Simulation summary

formula, symmetry, case, theory, adsorption energy of whole CO in RPBE [eV]
TmNi4Au, F-43m, (111) surface, RPBE, -1.82